Calculated properties

- Li3Bi (space group P63/mmc), (0001) surface, 8.5 Å film: PBEsol ionization potential 3.04 eV [experiment: Li3Bi (Fm-3m): ionisation energy 3.6 eV (photoemissive threshold)]
- MgZnO2 (space group P3m1), (11-20) surface, 4.9 Å film: BLYP ionization potential 5.49 eV
- 9R-ZnS (space group R3m), (11-20) surface, 3.7 Å film: LDA ionization potential 6.37 eV [experiment: ZnS (phase not stated): ionisation energy 7.5 eV (photothreshold)]
- GaAlS3 (space group C2/m), (001) surface, 6.8 Å film: r2SCAN ionization potential 6.94 eV
- GeSb<sub>2</sub>SeTe<sub>3</sub> (space group No. 160), nanosheet, thickness 1 layer: HSE06 (remark: doubtful: the step to a band edge, which was taken from another method's bands, may not hold here) ionization potential 5.43 eV
- Al<sub>2</sub>PAs (space group No. 160), (11-20) slab, thickness t = 6.0 Å: PBE ionization potential 5.44 eV
- InN, (11-20) slab, thickness t = 5.4 Å: B3LYP ionization potential 5.98 eV
- Ruddlesden-Popper TiSr<sub>2</sub>O<sub>4</sub>, (0 0 1) slab, thickness t = 18.8 Å: PBEsol ionization potential 4.10 eV
- SnSSe, neutral sulfur on the tin site (S<sub>Sn</sub>) (next to 2 S and 4 Se) in a sheet, 36 atoms/cell: HSE06@PBE ionization potential 6.70 eV
- HfZrS6 (space group Pm), sheet, 2 layers: PBE (remark: doubtful) ionization potential 6.08 eV
- MoWS<sub>2</sub>Se<sub>2</sub> (space group No. 8), nanosheet, thickness 1 layer: PBE+D3(BJ) ionization potential 5.43 eV
- SSb₂SeTe, neutral tellurium vacancy (3-fold site) in a sheet, 20-site supercell: PBEsol (remark: doubtful) ionization potential 4.98 eV